First-principles data

Crystal; System; Theory; Remark; Result
Mo(321) with adsorbed HCl; -; optB88-vdW//rev-vdW-DF2; "the same calculation in rev-vdW-DF2 missed its lab check on binding energies; some starts fell apart, so it may be short-lived"; "harmonic free energy of adsorption at 10 Pa (200 °C) 0.60 eV; harmonic free energy of adsorption at 10 Pa (300 °C) 0.80 eV; harmonic free energy of adsorption at 10 Pa (400 °C) 1.01 eV"
CF4 adsorbed on hydroxylated wurtzite ZnO(10-10), with 3.0 terminal OH, 3.0 bridging OH and 3.0 H2O per nm²; coverage 0.75 per nm², intact; HSE06-D3//r2SCAN+rVV10; not checked against measurements; adsorption energy (negative if bound) -0.19 eV
Ni(CH2CCH2) adsorbed on Si-terminated NiSi2(111); -; RPBE//rev-vdW-DF2; the same calculation in rev-vdW-DF2 missed its lab check; formation energy (against Ni(s), CH4(g) and H2(g)) 3.56 eV
h-boron nitride; Si_N defect; HSE06; not checked against measurements; "highest stable charge 3 e; lowest stable charge -1 e"